Simulation summary

tetragonal BaPd$_{2}$As$_{2}$ [I4/mmm], initial structure: C2/m by SevenNet-l3i5 (machine-learned potential) => formation energy per atom -0.80 eV per atom
monoclinic HfW$_{2}$TiSi$_{4}$ [Pm], under biaxial strain of +1% in the (001) plane, other dimensions fixed by SevenNet-0 (machine-learned potential) => strain energy E$_{s}$ 2.896 meV/atom, mean in-plane stress (negative in compression) 2.988 GPa
orthorhombic NbCo$_{2}$NiSi$_{2}$ [Pmn2$_{1}$], lattice parameters set to VCo$_{2}$NiSi$_{2}$ values by GGA-PBE => avg. NN distance r$_{NN}$ 2.307 Å, average distance from the Nb site to its 12 nearest neighbors 2.656 Å
ScGaO3 [Cm] by r²SCAN => min. optical phonon freq. at Γ (imag. as negative) 64.41 cm-1
TiTaAl4 [Amm2], -1% uniaxial strain along [010] by GGA-PBEsol => average volume per atom 15.6 Å³/atom
orthorhombic Nb$_{2}$WMoS$_{8}$ [Pmm2], +3% uniaxial deformation along [100], cell otherwise fixed by PBE+D3(BJ) => avg. NN distance r$_{NN}$ 2.425 Å, minimum distance from S to its nearest neighbors 2.405 Å, largest S–ligand distance in the first coordination shell 2.465 Å
Hf2Zr3CN4 [R-3m], +0.5% biaxial strain in the (0001) plane by GGA-PBEsol => average volume per atom 11.9 Å³/atom
tetragonal Cs$_{2}$CaH$_{2}$Cl$_{2}$ [P4/mmm], lattice parameters set to Rb$_{2}$CaH$_{2}$Cl$_{2}$ values by r2SCAN+rVV10 => electron effective mass 1.18 m_e
orthorhombic CsCaI$_{2}$Br [Pmmm], under biaxial strain of +2% in the (001) plane, other dimensions fixed by GGA-PBEsol => orientationally averaged electronic relative permittivity ε$_{r}$,∞ 3.434
cubic CaPt$_{2}$ [Fd-3m], lattice parameters set to CaAl$_{2}$ values by GGA-PBEsol => calculated VBM–CBM gap 0.00 eV
orthorhombic Cu$_{6}$AlGe [Pmm2], under biaxial strain of +2% in the (100) plane, other dimensions fixed by r²SCAN => N(E) within ~0.2 eV of E$_{F}$ 0.279 states/eV per atom, strain energy E$_{s}$ 9.586 meV/atom, mean in-plane stress (negative in compression) 5.947 GPa
hcp lutecium, -2.25% uniaxial deformation along [0001], cell otherwise fixed by PET-OMAD-S (machine-learned potential) => min. optical phonon freq. at Γ (imag. as negative) 68.01 cm-1